| crystal | symmetry | theory | electronic permittivity in r2SCAN |
|---|---|---|---|
| YAl3N4 | Cm | r²SCAN, on the structure from HSE06 | 5.00 |
| MgBeGe2As4 | I-4 | r²SCAN, on the structure from B3LYP | 11.60 |